{"compound": "ordered Sn0.2Ge0.8Te", "space_group": "Cm", "method": "B3LYP", "remark": "doubtful", "computed band gap Eg [eV]": 1.01}